wurtzite tin carbide / GW (G₀W₀@PBE) / calculated Eg^dir: 1.496 eV
Ge₃Si₃N₈ [Imm2, no. 44], (001) in-plane biaxial strain of -1.5% / HSE06@PBE / calculated Eg^dir: 3.574 eV
zinc sulphide (ZnS) [P6₃mc, no. 186], +1.6% biaxial strain in (112̄0), no Poisson relaxation / PBEsol / calculated Eg^dir: 1.904 eV [experiment: unstrained ZnS (sphalerite, F-43m): band gap = 3.7 eV (0 K)]
CdSnSTe [P3m1, no. 156], with the lattice vectors of CdHgSTe / r2SCAN (remark: doubtful: the gap is so narrow that the bands may be crossed or inverted) / calculated Eg^dir: 0.700 eV
lithium zinc phosphate (LiZnPO₄) [I4̄, no. 82], [001] axis strained uniaxially by -1% / HSE06@PBE / calculated Eg^dir: 7.124 eV
NaAgIn₂S₄ [C2/m, no. 12] / HSE06@PBE / calculated Eg^dir: 2.030 eV
HfWO₅ [Pm, no. 6], [001] axis strained uniaxially by +1.2% / r2SCAN / calculated Eg^dir: 1.293 eV
GaBS₂ [P6̄m2, no. 187], (0001) in-plane biaxial strain of +2.4% / HSE06@PBE / calculated Eg^dir: 3.019 eV
InGa₂AlO₆ [R3, no. 146], (0001) in-plane biaxial strain of -1.5% / HSE06@PBE / calculated Eg^dir: 4.676 eV
zincblende silicon carbide, (111) in-plane biaxial strain of +3% / GLLB-SC / calculated Eg^dir: 5.238 eV [experiment: unstrained SiC (cubic, F-43m): smallest direct gap = 6.0 eV (300 K)]
H₂SeO₃ [P1, no. 1], at 2 GPa / PBE0@PBE / calculated Eg^dir: 7.033 eV
MgZnSn₂O₆ [R3, no. 146], +2% biaxial strain in (0001), no Poisson relaxation / PBE / calculated Eg^dir: 1.726 eV